Simulation summary

We ran ωB97M-V/SMD//B3LYP-D4 on the fourth transition state in the aqueous cleavage of the Si-O bond of Si(OH)3-OSi(OH)3 (a cluster model of SiO2) by acid hydrolysis with H3O⁺ (4 further explicit waters, etchant at 1 mol/L, associative path; at this point: Si-O breaks) and found that its Wiberg bond order (WBO) of the silicon–oxygen bond to the leaving group is 0.23, its IAO net charge q(Si) of the central atom is 1.91 e and its q_IAO(leaving O) is -0.87 e.
We ran r2SCAN-D4/SMD//B3LYP-D4 on aqueous-phase scission of the silicon–germanium bond in Si(GeH3)F2-GeH3 (a molecular model for SiGe) by the F⁻ ion (explicit solvation by 3 further H2O, 1 mol dm⁻³ etchant, by an associative mechanism) (remark: this method missed its lab check) and found that its ΔGRC relative to isolated reactants (T = 25 °C) is 30.3 kJ mol⁻¹, its relative Gibbs energy of intermediate 1 (adduct, 25 °C, separated reactants = 0) is -6.3 kJ mol⁻¹, its Gibbs free energy of TS2 (Si–Ge bond cleavage) relative to the separated reactants at 25 °C is 37.1 kJ mol⁻¹, its free energy of intermediate 2, with the bond cleaved and a new group on the centre, relative to the isolated reactants at 25 °C is 27.8 kJ mol⁻¹, its Gibbs free energy of intermediate 3 (bond cleaved, new group on the central atom) relative to the separated reactants at 25 °C is 8.3 kJ mol⁻¹ and its ΔG(isolated reactants → TS4 with 2 H transfers) at 25 °C is 5.3 kJ mol⁻¹.
When a tetragonal P4mm KNbO3(001) ferroelectric capacitor with Ir(001) electrodes under short-circuit boundary conditions (17 cation planes thick, ending in KO, fcc Ir strained to fit the film, abrupt single-domain model, at the interface that the polarization points away from) is calculated with r2SCAN+rVV10 (remark: not checked against measurements), the out-of-plane separation Δz between the film's outermost cations and the electrode's terminating plane is 2.58 Å, the vertical buckling in the electrode's terminating layer at the interface is 0.28 Å, the Q_Bader/A of the electrode's nearer half is 1.60 e/nm², the average atoms-in-molecules (AIM) charge q(O) of the film's outermost oxygen is -1.08 e and the maximum O–cation rumpling at the film's termination (positive for O outward) is 0.46 Å.
We ran r2SCAN on an O atom (bonded to 3 Ga and 1 Zn; to 2 Ga and 1 Zn without the defect; 2.57 Å from the defect) at an O vacancy holding one H (charge +1; as H on metal; the missing O was bonded to 1 Ga and 2 Zn; nearest metals Zn at 1.9 Å, Zn at 2.1 Å, Ga at 2.1 Å, Zn at 2.8 Å and In at 3.3 Å) in a-InGaZnO4 (remark: not checked against measurements; a learned potential made the glass; includes a lasting rearrangement of the glass; without the cell's charged background, about 0.2 eV higher per unit of positive charge; with the core hole its sign may differ) and found that its O 1s binding energy shift in the initial-state approximation, relative to the O mean in the pristine film is 0.69 eV and its initial-state ΔBE(O 1s) vs. the same atom without the defect is 0.81 eV.
Measurements on PtSi (Pnma) find a work function of 5.4 eV (approximate mid-value of reported values). We ran r2SCAN+rVV10//rev-vdW-DF2 on the orthorhombic PtSi(001) surface (space group Pnma) (outer planes as cut: Si/Si/Pt/Pt at depths of 0.0/1.0/1.7/2.3 Å, axes: 5.7 × 3.6 × 6.0 Å) (remark: not checked against measurements) and found that its E_vac − EF is 5.02 eV.
We ran r2SCAN ΔSCF on r2SCAN+rVV10 geometries on a Cl atom (in Cl3Hf; bonded to Hf; one of 3 alike) of the adsorbed product of the step O-H* + HfCl4 → O-HfCl3* + HCl on AlN(10-10), with one OH on each top Al and one H on each top N (coverage 1.08 per nm²) (remark: its lab check passed, but had no case like this; the surface is metastable, as it has a lower form; the product may have lower forms) and found that its Cl 2p3/2 core-electron binding energy (CEBE) from the adsorbate-free substrate's vacuum level on a scale anchored to one measured line is 203.49 eV.
When an Al_Zr center in triclinic ZrHfO4 (space group P-1) (ordered alloy, at the chemical-potential limit that minimizes the defect formation energy, μ_Al = -6.62 eV and μ_Zr = -9.04 eV referenced to the elements) is calculated with r2SCAN with HSE06 band edges + a polaron self-interaction correction (remark: not checked against measurements), the formation energy in the 0 charge state with the Fermi level at the valence band maximum is 2.67 eV.
We ran binary-encounter-Bethe (BEB) theory on Hartree-Fock orbitals with an ωB97M-V threshold on gaseous In(dmae) (name: (2-dimethylaminoethoxo)indium) (remark: not checked against measurements) and found that its total EI cross section (8 eV) is 0.0494 Å², its total EI cross section (10 eV) is 0.626 Å², its total EI cross section (12 eV) is 1.42 Å², its total EI cross section (15 eV) is 2.90 Å², its total EI cross section (20 eV) is 6.26 Å² and its total EI cross section (30 eV) is 11.6 Å².
When the reaction Al* + 3 F* + H2(g) → Al vacancy + AlHF2(g) + HF(g) at a top Al atom (originally bonded to 4 F and 2 O) on amorphous AlOF (in a rebuilt form of the surface, 1.39 nm² cell) is calculated with rev-vdW-DF2//r2SCAN+rVV10 (remark: r2SCAN+rVV10 missed its lab check on which materials etch; one site of one small amorphous model), the overall reaction energy per atom removed is 6.19 eV.
When gaseous AsO2Cl⁺ (doublet, cation of: chlorodioxoarsenic) is calculated with ωB97X-D3(BJ), the harmonic normal-mode frequency no. 1 of 6 counted from the lowest is 182 cm⁻¹, the harmonic normal-mode frequency no. 2 of 6 counted from the lowest is 204 cm⁻¹, the harmonic normal-mode frequency no. 3 of 6 counted from the lowest is 231 cm⁻¹, the harmonic normal-mode frequency no. 4 of 6 counted from the lowest is 522 cm⁻¹, the harmonic normal-mode frequency no. 5 of 6 counted from the lowest is 779 cm⁻¹ and the harmonic normal-mode frequency no. 6 of 6 counted from the lowest is 1110 cm⁻¹.
When the removal of O2CH from gaseous TiCl3(O2CH) to leave TiCl3 is calculated with r2SCAN-D4//ωB97X-D3(BJ) (remark: not checked against measurements), the D_0 is 4.02 eV.
When the reaction Si-H* + RuCpEt(CO)2 → Si-Ru(C5H5)(CO)2* + C2H6 (RuCpEt(CO)2 = dicarbonyl(cyclopentadienyl)(ethyl)ruthenium) on Si(100)-(2×1), with one H on each dimer atom (1.18 nm² cell, gas at 10 Pa) is calculated with transition-state theory on optB88-vdW//r2SCAN+rVV10 (remark: r2SCAN+rVV10 missed its lab check on sticking probabilities; a lower path may exist; with estimated vibrations), the log10 of the first-order rate constant for reaction of the adsorbed species, in s⁻¹, at 250 °C is -5.7.